Computed values

crystal	space group	case	method	remark	net magnetic moment of the simulation cell (spin only) [μB]	largest local magnetic moment (spin contribution) [μB]
NaCrSe₂	P3̄m1	Ni atom occupying a Cr lattice site (NiCr), site fraction 1/9	DFT (LDA)	-	23	3.344
ordered In₀.₅Al₀.₅P₀.₅Sb₀.₅	Pmm2	neutral In vacancy (VIn) (site 1 of 3), cell size N_atoms = 24	vdW-DF-C09	doubtful	0.008	0.003
TaCl₃Br	Immm	neutral native Br interstitial (Brᵢ), cell size N_atoms = 30	EV93	-	0.999	0.380
Al₂B₄N₅As	R3	Zn atom occupying an Al lattice site (ZnAl) (site 2 of 2), site fraction 1/8	DFT-PBEsol	-	1	0.120
ordered Rb₀.₅K₀.₅Br₀.₅I₀.₅	P4/mmm	neutral I vacancy (VI), cell size N_atoms = 32	AM05	-	1	0.131
GaAl₆P₂As₅	R3m	neutral As vacancy (VAs) (site 1 of 5), cell size N_atoms = 42	DFT (r2SCAN)	doubtful: the moment doesn't fit the electron count, so bands are partly filled on this k-mesh	0.875	0.098
RbCuMnTe₂	Imm2	neutral Mn vacancy (VMn), cell size N_atoms = 30	DFT (r2SCAN)	-	3	4.208
monoclinic zirconium molybdate	C2/c	Sc atom occupying a Zr lattice site (ScZr), site fraction 1/4	DFT-PBEsol	-	0.988	0.095